Calculated properties

At the HSE06-D3(BJ)//r2SCAN+rVV10 level, the reaction Hf(OCH3)3* + F* + Si(CH3)3(OCH3)(g) → Hf(OCH3)4* + SiF(CH3)3(g) at the added Hf atom (originally bonded to 6 F) on HfF4(100) with one added HfF4 unit (1.52 nm² cell) (remark: not checked against measurements) shows an energy change on ligand uptake of 0.08 eV. According to r2SCAN+rVV10, the reaction Zr* + F* + Hdmae(g) → Zr(dmae)* + HF(g) (dmae = 2-dimethylaminoethoxide) at a top Zr atom (originally bonded to 6 F; already out on the surface, 6.4 Å from its lattice site) on fluorinated monoclinic ZrO2(-111), with 18.0 F per nm² (in a rebuilt form of the surface, 1.33 nm² cell) (remark: not checked against measurements; the surface has many rebuilt forms, and lower ones may exist; the surface is metastable, as it has a lower form) has an energy change on ligand uptake of -1.01 eV. At the r2SCAN+rVV10 level, the reaction InI2* + F* + HI(g) → InI3* + HF(g) at a top In atom (originally bonded to 3 O and 3 F) on fluorinated (111) facet of bixbyite In2O3 carrying 3.4 F per square nanometre (periodic surface cell, 1.78 nm² in area) (remark: not checked against measurements; a state may be metastable) shows an energy change on ligand uptake of -0.32 eV. According to rev-vdW-DF2//r2SCAN+rVV10, the reaction Al* + F* + SiI4(g) → AlI* + SiFI3(g) at a top Al atom (originally bonded to 6 F) on α-AlF3(01-12) at its sixfold site (1.92 nm² cell) (remark: not checked against measurements) has an energy change on ligand uptake of 0.01 eV. At the ωB97M-V//r2SCAN+rVV10 level, the reaction GaBr* + F* + SiBr4(g) → GaBr2* + SiFBr3(g) at a top Ga atom (originally bonded to 5 F) on fivefold site on the (01-12) surface of GaF3 (periodic surface cell, 2.01 nm² in area) (remark: not checked against measurements; a state may be metastable) shows an energy change on ligand uptake of -0.37 eV.